Simulation summary

adsorbate-free Co(0001) surface, ordered monolayer of the alcohol C18H38O (R-OH → RO* + ½ H2, R = octadecyl), 2-molecule cell, 5.44 molecules/nm²; r2SCAN+rVV10 on rev-vdW-DF2 geometries (remark: not checked against measurements; uncertain by about 0.2 μB); change in the ferromagnetic slab's spin magnetic moment on monolayer formation: 0.3 μB per molecule
reaction Ir(CH2CHCHCH2)(Cp)* → Ir(Cp)* + CH2CHCHCH2* on Ir(111) precovered with 1.9 (Cp) per nm², surface cell area 1.61 nm²; harmonic transition-state theory on RPBE//rev-vdW-DF2 (remark: the layer has a lower arrangement that the search missed; DFT didn't follow the whole path; may be too fast, as any rise to the separated fragments isn't counted; the reactant is unbound in this method, so this means little); log₁₀ of the forward rate constant k_f (s⁻¹) at 200 °C: -7.3; log₁₀ of the forward rate constant k_f (s⁻¹) at 300 °C: -3.6; log₁₀ of the forward rate constant k_f (s⁻¹) at 400 °C: -1.0
O vacancy near the interface of an amorphous SiO₂ layer on a MoS₂ monolayer, site in the amorphous SiO₂ film, 3.2 Å off interface 2, CN = 2 (Si); TASK (remark: one site in one model; not converged with the cell's size; the same calculation in HSE06 missed its lab check); effective correlation energy U_eff at charge state +1: -1.13 eV
K-for-Ta substitution in amorphous Cu₅₀Ta₅₀, sample mean, one value per site; RPBE on r2SCAN geometries (remark: not checked against measurements; a learned potential made the glass; only 2 sites gave a value); substitution energy with bulk K and bulk Ta as reference states: 4.85 eV
NbN (space group No. 187), point defect Bi_Nb; PBEsol on r2SCAN geometries (remark: not checked against measurements); Bi impurity formation energy, referenced to bulk Bi and bulk Nb: 6.55 eV
H_i defect in amorphous In-W oxide, cation ratio In:W = 14:1, 156-atom cell, configuration 2; DD-PBE0 + transition-state theory with r2SCAN prefactors (remark: a learned potential made the glass; the activation energy is too high, to judge by measurements on In-Ga-Zn oxides); base-10 logarithm of the defect diffusivity in cm²/s at 100 °C in the +1 charge state: -14.8; base-10 logarithm of the defect diffusivity in cm²/s at 200 °C in the +1 charge state: -11.9; base-10 logarithm of the defect diffusivity in cm²/s at 300 °C in the +1 charge state: -10.0; base-10 logarithm of the defect diffusivity in cm²/s at 400 °C in the +1 charge state: -8.7
a-SiO₂ functionalized with OH at 4.1 groups/nm², surface O atom (bonded to Si, and to V of the adsorbate; accepting an H bond from O; 0.6 Å below the adsorbate-free surface's top heavy atom; one of 2 alike) beside the adsorbed product of the step O-H* + O-VO(OiPr)2* → (O)2VO(OiPr)* + iPrOH (earlier: VO(OiPr)3 binds at O-H and loses OiPr as iPrOH), 0.69 nm⁻² coverage; PBEsol ΔSCF on r2SCAN+rVV10 geometries (remark: its lab check passed, but had no case like this; one small patch, and a learned potential made the glass; the surface is metastable, as it has a lower form; the product may have lower forms); O 1s core ionization energy (relative to the vacuum level of the surface with no adsorbate, calibrated using one experimental peak): 537.67 eV; O 1s binding energy shift relative to the substrate peak: -0.49 eV
the gas-phase protolysis Rh(MeCp)(chd) + HBr → Rh(chd)Br + MeCpH, MeCpH: 1-methylcyclopentadiene, chd: 1,3-cyclohexadiene; ωB97X-D3(BJ); entropy of reaction at 298 K and 1 bar: 49.6 J/(mol K); ZPE contribution to the enthalpy of reaction: 8.8 kJ mol⁻¹